Calculated properties

Calculations on CaPb<sub>2</sub>F<sub>6</sub> [Immm] with GGA-PBEsol yield a ΔE<sub>f</sub> of -2.9 eV per atom.
With r2SCAN+rVV10, we obtain for ThBiPo [P4/nmm] a ΔE<sub>f</sub> of -0.9 eV per atom.
Calculations on PbGe<sub>2</sub>Br<sub>3</sub>Cl<sub>3</sub> [P3] with rev-vdW-DF2 yield a ΔE<sub>f</sub> of -0.9 eV per atom.
Calculations on YCo<sub>2</sub>B<sub>2</sub> [I4/mmm] with r2SCAN+rVV10 yield a ΔE<sub>f</sub> of -0.5 eV per atom.